Calculated properties

Within DFT-PBEsol, a CuInP2S6-type monolayer of AgBiP2Se6 in its polar form (the polar form is taken with its dipole pointing up, doped by two symmetric gates, carriers at 300 K, atoms held fixed, steps are vacuum above minus below, each extrapolated to the plane midway between the outermost atoms) (remark: not checked against measurements) is found to have an electrostatic potential step at p = 10×10¹³ cm⁻² of 137.9 mV, an electrostatic potential step at p = 3×10¹³ cm⁻² of 176.8 mV, an electrostatic potential step at p = 1×10¹³ cm⁻² of 187.5 mV, a Δφ at zero carrier concentration of 192.7 mV, a Δφ (1×10¹³ electrons/cm²) of 184.4 mV and a Δφ (3×10¹³ electrons/cm²) of 179.7 mV.